Formula  System  Method  Remark  ²⁹Si principal hyperfine coupling constant (smallest in magnitude) [MHz]  Intermediate-magnitude principal value of the ²⁹Si hyperfine tensor [MHz]  Silicon-29 hyperfine interaction along the principal axis of strongest coupling [MHz]
Si (elemental silicon)  V_Si-B_Si, charge 0, spin 1/2, about Cs symmetry, nucleus: Si with 3 Si at 2.34 Å, with the most spin  HSE06 hybrid DFT  the isotropic part lacks core polarization  -231  -231  -401